According to hybrid DFT (HSE06), Sr<sub>2</sub>LaTa<sub>3</sub>O<sub>11</sub> in Immm, no. 71 has a calculated direct band gap of 4.67 eV.
At the DFT (r2SCAN) level, CeRhAs in P6<sub>3</sub>mc, no. 186 shows a net spin moment of 0.00 μ_B/atom.
According to DD-RSH-CAM with spin-orbit coupling, BiTeF in P63mc has a calculated bandgap energy of 0.96 eV.
According to r2SCAN+U, Sr2MnUO6 in P21/c has a calculated direct band gap of 1.24 eV.
According to r2SCAN+rVV10, MnCrSBr<sub>2</sub> in Cm, no. 8 has a net spin moment of 0.00 μ_B/atom.
According to DFT (r2SCAN), LiWS<sub>2</sub> in P-1, no. 2 has a calculated bandgap energy of 1.16 eV.
At the DD-RSH-CAM with spin-orbit coupling level, SrZn<sub>2</sub>N<sub>2</sub> in P-3m1, no. 164 shows a calculated DD-RSH-CAM direct–fundamental gap difference E<sub>g</sub>,dir − E<sub>g</sub> of 0.00 eV.
At the r2SCAN+rVV10 level, LiAg3TiSe4 in P-43m shows a formation energy of -0.68 eV per atom.
According to DFT-PBE, CaAu2Ge2 in I4/mmm has a formation energy of -0.45 eV per atom.
According to hybrid DFT (HSE06), Li<sub>2</sub>SrMgF<sub>6</sub> in R3, no. 146 has a V/N of 11.8 Å³ per atom.
According to r2SCAN+U, Li<sub>5</sub>V<sub>3</sub>O<sub>8</sub> in C2/m, no. 12 has a maximum on-site magnetic moment of 1.32 μ_B, a magnetization of 0.00 T and an energy gain of the FM state over the most stable alternative spin configuration of -16 meV per magnetic atom.
According to r2SCAN+rVV10, Bi<sub>2</sub>ThO<sub>4</sub>F<sub>2</sub> in I4<sub>1</sub>/amd, no. 141 has a D<sub>calc</sub> of 9.61 g/cc, an energy relative to competing phases of 124 meV atom⁻¹ and an energy of cohesion of 5.37 eV per atom.